rhodium (100) surface with adsorbed SiH, cell cross-section 1.16 nm^2 by optB88-vdW//rev-vdW-DF2 (remark: lies above a mixture of thinner and denser layers in rev-vdW-DF2) → average formation energy per adsorbate at a coverage of 2.6 nm⁻², relative to gas-phase SiH₄ and H₂ -2.45 eV
GaN in the flat-layer P6_3/mmc-type hexagonal structure (planarity imposed), 8.33% of cation sites occupied by In, epitaxial constraint: wurtzite-phase (0001), biaxial strain +1%, single quasirandom configuration, Ga₄₄In₄N₄₈ by r2SCAN+rVV10 (remark: not checked against measurements) → a lattice parameter 3.239 Å, lattice parameter c 5.004 Å
a-InZnO (In:Zn = 2:1), O atom (bonded to 3 In; 2.58 Å from the defect) at an O vacancy with one H 3.1 Å away (charge -1; as H on metal; the missing O was bonded to 3 In; the metals nearest to the vacant site are In at 1.5 Å, In at 2.1 Å, In at 2.4 Å, Zn at 2.4 Å and In at 3.6 Å) by LAK on r2SCAN geometries (remark: such values missed their lab check; a learned potential made the glass; it may ionize in a larger cell; metals trap two of the electrons, and in HSE06 such forms are almost never as stable as charge +1; includes a lasting rearrangement of the glass) → C_Q (e²qQ/h) of ¹⁷O 4.20 MHz
amorphous In-Ga oxide (In:Ga = 1:2), O atom (bonded to 1 In and 2 Ga; 3.64 Å from the defect) at an O vacancy (charge 0; the missing O was bonded to 2 In and 2 Ga; nearest metals In at 1.8 Å, Ga at 2.1 Å, Ga at 2.1 Å, In at 2.6 Å and Ga at 3.3 Å) by DFT-r2SCAN (remark: not checked against measurements; a learned potential made the glass; with the core hole its sign may differ) → initial-state O 1s core-level shift (CLS) from the mean O binding energy in the defect-free film -0.04 eV, defect-induced initial-state shift in the O 1s binding energy of the same atom 0.20 eV
gaseous SbClBr, name: bromochloroantimony by G0W0@ωB97X-D3(BJ)//ωB97X-D3(BJ) (remark: not checked against measurements) → binding energy of occupied level 7 counted down from the HOMO, degenerate levels counted once 12.1 eV, binding energy of occupied level 8 counted down from the HOMO, degenerate levels counted once 12.6 eV, binding energy of occupied level 9 counted down from the HOMO, degenerate levels counted once 13.3 eV, binding energy of occupied level 10 counted down from the HOMO, degenerate levels counted once 17.3 eV, binding energy of occupied level 11 counted down from the HOMO, degenerate levels counted once 18.2 eV, binding energy of occupied level 12 counted down from the HOMO, degenerate levels counted once 24.2 eV
rocksalt MgO, Li-N pair (Li_Mg–N_O), charge +3, spin 1/2, about Cs symmetry, nucleus: Mg with 6 O at 1.97 to 2.15 Å and 1 N at 2.46 Å, 2.46 Å from the atom with the most spin by DFT-HSE06 (remark: the isotropic part lacks core polarization) → isotropic hyperfine constant a(²⁵Mg) -1.82 MHz, b(²⁵Mg) = (A∥ − a)/2 -0.38 MHz
amorphous In-Ga-Zn oxide (In:Ga:Zn = 3:2:1), O atom (bonded to 3 In and 1 Ga at 1.92 to 2.37 Å), defect-free, quenched sample 3 by HSE06 on r2SCAN geometries (remark: such values missed their lab check; a learned potential made the glass; the sign means little, as η is near 1) → C_Q (e²qQ/h) of ¹⁷O -2.03 MHz
a-InGaO (In:Ga = 3:1), In atom (with a share of the trapped electrons; neighbours O at 2.05, 2.22, 2.23, 2.39 and 2.42 Å; nearest metal In at 2.95 Å; 4.48 Å from the defect) at interstitial H (charge -1; as a hydroxyl; nearest metals Ga at 2.3 Å, In at 2.7 Å, In at 2.8 Å, In at 2.9 Å and In at 3.1 Å) by DFT-r2SCAN (remark: a learned potential made the glass; metals trap two of the electrons, and in HSE06 such forms are almost never as stable as charge +1; includes a lasting rearrangement of the glass) → sphere-projected s population difference for the same atom (defective minus defect-free) 0.06
vertical stack of monolayer HfS₂ (top) and polar monolayer CuBiP₂S₆ (bottom), HfS₂(√3×√3)/polar layer(1×1), interlayer twist 30°, polar layer strained to commensurability, its Cu-free face at the interface, its dipole away from the interface by r2SCAN+rVV10 (remark: not checked against measurements) → interlayer adhesion energy 15.85 meV/Å^2, interlayer spacing d (between the facing atomic planes) 3.110 Å, electrostatic potential step ΔV (upper minus lower vacuum) -0.327 V, transferred electron density Δn from the polar layer to HfS₂ 1.22 ×10¹² cm⁻²
WSe₂ (monolayer), one impact of a neutral 25 eV Xe atom, θ = 0°, impact parameters 0.51 Å to the topmost Se and 1.48 Å to W 1.7 Å below the top, T = 0 K, depth z positive into the slab from the highest host atom, z < 0 above it by r2SCAN molecular dynamics (remark: one trajectory, not a mean) → E_kin of the slab at 75.3 fs 8.49 eV, E_kin of the slab at 119.7 fs 11.16 eV, E_kin of the slab at 161.7 fs 7.86 eV, E_kin of the slab at 203.7 fs 7.72 eV, E_kin of the slab at 239.7 fs 6.14 eV, E_kin of the slab at 281.7 fs 7.17 eV
zincblende InP, P-P pair (P_In–P_In), charge -2, C1 symmetry, local vibrational mode: the 5th highest of 10 found about its light atoms by DFT-r2SCAN (remark: further local modes may be missing) → displacement angle θ relative to ⟨110⟩ (other P of the two in the defect) 25 deg
diamond (C), In on a lattice site (In_C), charge 0, spin 1/2, about C3v symmetry, nucleus: In with 12 C at 1.89 to 2.61 Å, part of the defect, 1.95 Å from the atom with the most spin by PBEsol on HSE06 geometries (remark: the isotropic part lacks core polarization) → isotropic part of the ¹¹⁵In hyperfine interaction -119 MHz, b(¹¹⁵In) (A∥ = a + 2b) 133 MHz